## Y6Pt2C in P21/c, No. 14
r²SCAN results
stiffness matrix element C11: 116 GPa
stiffness matrix element C12: 48.7 GPa
stiffness matrix element C13: 50.6 GPa
stiffness matrix element C22: 102 GPa
stiffness matrix element C23: 60.0 GPa
stiffness matrix element C33: 73.7 GPa

## KTaV2O8 in Pnma, No. 62
r²SCAN results
stiffness matrix element C44: 5.2 GPa
stiffness matrix element C55: 25.7 GPa
stiffness matrix element C66: 28.5 GPa

## Sr2Cu2O5 in Ima2, No. 46
r²SCAN results
stiffness matrix element C11: 112 GPa
stiffness matrix element C12: 101 GPa
stiffness matrix element C13: 91.6 GPa
stiffness matrix element C22: 160 GPa
stiffness matrix element C23: 66.2 GPa
stiffness matrix element C33: 182 GPa

## La3Pd2Zn4 in C2/m, No. 12
r²SCAN results
stiffness matrix element C46: -0.5 GPa

## SnRuS in P21/c, No. 14
r²SCAN results
stiffness matrix element C44: 45.3 GPa
stiffness matrix element C55: 46.9 GPa
stiffness matrix element C66: 56.2 GPa
stiffness matrix element C15: 16.1 GPa
stiffness matrix element C25: -23.7 GPa
stiffness matrix element C35: 1.6 GPa

## RbH2I3O9 in P1
r²SCAN results
stiffness matrix element C24: 0.1 GPa
stiffness matrix element C25: 3.1 GPa
stiffness matrix element C26: 4.4 GPa
stiffness matrix element C34: -2.4 GPa
stiffness matrix element C35: 4.1 GPa
stiffness matrix element C36: 1.3 GPa

## Sr3RhSn3 in C2/m, No. 12
r²SCAN results
stiffness matrix element C46: 5.1 GPa

## SrZnMnSe3 in Cmcm, No. 63
r²SCAN results
remark: elastically unstable
stiffness matrix element C11: 109 GPa
stiffness matrix element C12: 30.9 GPa
stiffness matrix element C13: 27.8 GPa
stiffness matrix element C22: 78.3 GPa
stiffness matrix element C23: 20.6 GPa
stiffness matrix element C33: 55.3 GPa

## FeAs3O9 in Cc, No. 9
r2SCAN+U results
stiffness matrix element C44: 33.4 GPa
stiffness matrix element C55: 35.0 GPa
stiffness matrix element C66: 46.5 GPa
stiffness matrix element C15: -12.7 GPa
stiffness matrix element C25: -3.2 GPa
stiffness matrix element C35: -3.0 GPa

## Na3ErCl6 in P21/c, No. 14
r2SCAN+rVV10 results
stiffness matrix element C11: 35.9 GPa
stiffness matrix element C12: 19.9 GPa
stiffness matrix element C13: 14.6 GPa
stiffness matrix element C22: 54.2 GPa
stiffness matrix element C23: 16.5 GPa
stiffness matrix element C33: 42.7 GPa

## ScGaO3 in P63cm, No. 185
r²SCAN results
stiffness matrix element C11: 295 GPa
stiffness matrix element C12: 149 GPa
stiffness matrix element C13: 142 GPa
stiffness matrix element C33: 324 GPa
stiffness matrix element C44: 119 GPa

## Hf4SiC2Sb in P-6m2
r²SCAN results
stiffness matrix element C11: 231 GPa
stiffness matrix element C12: 113 GPa
stiffness matrix element C13: 122 GPa
stiffness matrix element C33: 281 GPa
stiffness matrix element C44: 122 GPa

## BaNd2NiO5 in Immm, No. 71
r2SCAN+U results
stiffness matrix element C11: 257 GPa
stiffness matrix element C12: 59.0 GPa
stiffness matrix element C13: 100 GPa
stiffness matrix element C22: 240 GPa
stiffness matrix element C23: 68.5 GPa
stiffness matrix element C33: 235 GPa

## Ni5O4(AsO4)2 in C2
r2SCAN+U results
stiffness matrix element C11: 190 GPa
stiffness matrix element C12: 71.4 GPa
stiffness matrix element C13: 55.1 GPa
stiffness matrix element C22: 232 GPa
stiffness matrix element C23: 65.3 GPa
stiffness matrix element C33: 222 GPa

## Ba2SeO5 in I4mm, No. 107
r²SCAN results
remark: elastically unstable
stiffness matrix element C11: 99.2 GPa
stiffness matrix element C12: 39.9 GPa
stiffness matrix element C13: 35.1 GPa
stiffness matrix element C33: 88.2 GPa
stiffness matrix element C44: 24.6 GPa
stiffness matrix element C66: -7.9 GPa

## BaNiCu2 in R3m, No. 160
r²SCAN results
stiffness matrix element C11: 142 GPa
stiffness matrix element C12: 55.5 GPa
stiffness matrix element C13: 23.0 GPa
stiffness matrix element C33: 103 GPa
stiffness matrix element C44: 8.2 GPa
stiffness matrix element C14: 3.0 GPa

## BaCuGa in P213, No. 198
r²SCAN results
stiffness matrix element C11: 68.8 GPa
stiffness matrix element C12: 34.1 GPa
stiffness matrix element C44: 21.7 GPa

## PdTiTe4 in P2/m, No. 10
r2SCAN+rVV10 results
stiffness matrix element C11: 34.9 GPa
stiffness matrix element C12: 25.4 GPa
stiffness matrix element C13: 30.4 GPa
stiffness matrix element C22: 85.8 GPa
stiffness matrix element C23: 27.1 GPa
stiffness matrix element C33: 75.8 GPa

## SmMo2SbO9 in C2/c
r²SCAN results
stiffness matrix element C46: 0.8 GPa

## Mn(AsF6)2 in P-1, No. 2
r2SCAN+U+rVV10 results
stiffness matrix element C24: -0.1 GPa
stiffness matrix element C25: 1.4 GPa
stiffness matrix element C26: 1.9 GPa
stiffness matrix element C34: 1.1 GPa
stiffness matrix element C35: -3.4 GPa
stiffness matrix element C36: 3.3 GPa

## BiTa3O9 in P21/m, No. 11
r²SCAN results
stiffness matrix element C46: -2.1 GPa

## PdSe6Br2 in P-1, No. 2
r2SCAN+rVV10 results
stiffness matrix element C11: 21.8 GPa
stiffness matrix element C12: 14.0 GPa
stiffness matrix element C13: 9.5 GPa
stiffness matrix element C22: 38.2 GPa
stiffness matrix element C23: 21.2 GPa
stiffness matrix element C33: 71.7 GPa

## Co2PdSe6 in C2/m, No. 12
r2SCAN+rVV10 results
remark: elastically unstable
stiffness matrix element C46: 9.1 GPa

## V12Pt3Al in Pmmm
r²SCAN results
stiffness matrix element C11: 395 GPa
stiffness matrix element C12: 94.9 GPa
stiffness matrix element C13: 99.8 GPa
stiffness matrix element C22: 396 GPa
stiffness matrix element C23: 106 GPa
stiffness matrix element C33: 396 GPa